Calculated properties

- gas-phase dissociation ZrCpF → ZrCp + F: r²SCAN-D4//ωB97X-D3(BJ) (remark: not checked against measurements; a ground state's spin is unsure) bond dissociation energy at 0 K 6.86 eV